Computed values

At the r2SCAN level, a random alloy of Ti2InN0.75C0.25 (space group P63/mmc) shows a mixing energy of -10.5 meV/atom, an interaction parameter of -0.224 eV per shared site, a density of 6.42 g/cm³ and a volume above Vegard's law of 0.2 %.
According to r2SCAN, a configurationally random alloy of Co$_2$FeGa$_{0.75}$Si$_{0.25}$ (space group Fm$\bar{3}$m, No. 225) has a mixing energy of -12.8 meV/atom, an interaction parameter of -0.273 eV per shared site, a net spin moment of 1.32 μB/atom, a density of 8.58 g/cm³ and a volume above Vegard's law of -0.2 %.
At the r2SCAN level, a configurationally random alloy of (Co$_{0.75}$Ru$_{0.25}$)$_2$MnSn (space group Fm$\bar{3}$m, No. 225) shows a mixing energy of 21.4 meV/atom, an interaction parameter of 0.228 eV per shared site, a net spin moment of 1.20 μB/atom, a density of 9.45 g/cm³ and a volume above Vegard's law of 1.0 %.
According to r2SCAN, a configurationally random alloy of Pt$_{0.75}$Rh$_{0.25}$ (space group Fm$\bar{3}$m, No. 225) has a mixing energy of -9.2 meV/atom, an interaction parameter of -0.049 eV per shared site, a density of 19.16 g/cm³ and a volume above Vegard's law of 0.1 %.
At the r2SCAN level, a configurationally random alloy of Ni$_{0.75}$Fe$_{2.25}$Ge (space group Pm$\bar{3}$m, No. 221) shows a mixing energy of 39.8 meV/atom, an interaction parameter of 0.283 eV per shared site, a net spin moment of 1.53 μB/atom, a density of 8.35 g/cm³ and a volume above Vegard's law of 0.7 %.
According to r2SCAN+rVV10, a random alloy of Ge0.867Cd0.133Te (space group R3m) (remark: The semilocal gap was 0.05 eV narrower at other k-points than at the end members' valleys, so the gap is too wide by about that) has a mixing energy of 4.7 meV/atom, an interaction parameter of 0.082 eV per shared site, a density of 6.26 g/cm³ and a volume above Vegard's law of 0.1 %.
According to r2SCAN+rVV10, a configurationally random alloy of Mo(S$_{0.7425}$Te$_{0.2575}$)$_2$ (space group R3m, No. 160) has a mixing energy of 21.6 meV/atom, an interaction parameter of 0.169 eV per shared site, a density of 5.62 g/cm³ and a volume above Vegard's law of 3.8 %.
At the r2SCAN+U level, a configurationally random alloy of (Ni$_{0.25}$Fe$_{0.75}$)$_2$GeO$_4$ (space group Fd$\bar{3}$m, No. 227) shows a mixing energy of 3.5 meV/atom, an interaction parameter of 0.065 eV per shared site, a net spin moment of 0.00 μB/atom, a density of 5.63 g/cm³ and a volume above Vegard's law of 0.0 %.
According to r2SCAN+U, a random alloy of Y2Mo1.75Ti0.25O7 (space group I41/a) has a mixing energy of 2.7 meV/atom, an interaction parameter of 0.135 eV per shared site, a net spin moment of 0.32 μB/atom, a density of 5.76 g/cm³ and a volume above Vegard's law of 0.0 %.
At the r2SCAN+rVV10 level, a random alloy of Sn0.952W0.048S2 (space group P-3m1) shows a mixing energy of 11.1 meV/atom, an interaction parameter of 0.737 eV per shared site, a net spin moment of 0.03 μB/atom, a density of 4.48 g/cm³ and a volume above Vegard's law of 0.6 %.
According to r2SCAN, a configurationally random alloy of Zr$_{0.625}$Ru$_{0.375}$O$_2$ (space group Pbcn, No. 60) has a mixing energy of 106.6 meV/atom, an interaction parameter of 1.365 eV per shared site, a density of 5.95 g/cm³ and a volume above Vegard's law of 5.4 %.
According to r2SCAN+rVV10, a configurationally random alloy of CdSTe (Te content 90%) (space group P6$_3$mc, No. 186) has a mixing energy of 9.4 meV/atom, an interaction parameter of 0.209 eV per shared site, a density of 5.71 g/cm³ and a volume above Vegard's law of -0.2 %.